Simulation summary

We ran PBEsol on HSE06 geometries on Ni on a lattice site in carbon [Fd-3m] (charge +1, spin 1/2, about C2v symmetry, nucleus: Ni with 4 C at 1.75 to 1.78 Å, part of the defect and with the most spin) (remark: not checked against measurements) and found that its quadrupole coupling eQVzz/h of ⁶¹Ni is -59.5 MHz.